Simulation summary

HSE predicts that NbYN2 (P63/mmc, No. 194) has a bulk modulus K of 257 GPa.

PET-OMat-S (machine-learned potential) predicts that Al3BN2P2 (Cm, No. 8) has a bulk modulus K of 132 GPa.

SevenNet-l3i5 (machine-learned potential) gives PbKCsF6 (P312, No. 149) a bulk modulus K of 15 GPa.

PET-OMAD-S+D3(BJ) (machine-learned potential) gives In5AsSb4 (Imm2) a bulk modulus K of 49 GPa.